Calculated properties

According to MACE-MPA-0 (machine-learned potential), Ge1 Ni3 Si2 (Pmmn) has a lowest zone-center optical phonon frequency (negative if imaginary) of 105.2 cm^-1.

At the DFT (PBE) level, Ga1 In1 Li3 (R3m) shows a lowest zone-center optical phonon frequency (negative if imaginary) of 107.9 cm^-1.